{"compound": "α-cristobalite SiO₂(101) surface with 4.9 single silanol groups/nm²", "system": "reaction O-SiH3* + MeNH2 → O-SiH2(NHMe)* + H2 (co-reactant's ligand exchange; following O-H* + SiH3(NiPr2) → O-SiH3* + HNiPr2; the grafted Si is bonded to one O of the surface), slab area 1.63 nm² per cell", "method": "HSE06-D3(BJ)//r2SCAN+rVV10 with a CCSD(T) cluster correction", "remark": "r2SCAN+rVV10 missed its lab check on barriers; a higher saddle may lie on the way", "activation energy Ea measured from the adsorbed state [eV]": 1.55, "energy of the activated complex with the isolated reactants taken as zero [eV]": 0.67, "Ea,rev (from adsorbed products) [eV]": 1.54}
{"compound": "Cl-covered Ge(001)-2×1", "system": "reaction GeH4(g) + Cl* → GeH3* + HCl(g) (exchange with a surface group; the two bonds swap partners) at a surface Ge atom, 2.56 nm² cell", "method": "HSE06-D3(BJ)//r2SCAN+rVV10", "remark": "not checked against measurements", "Ea from the adsorbed state [eV]": 1.38, "ΔE‡ measured from the infinitely separated reactants [eV]": 1.20, "activation energy of the reverse reaction starting from the adsorbed products [eV]": 1.42, "energetic span of the reaction path, desorption included (largest rise from any state to a later one) [eV]": 1.38}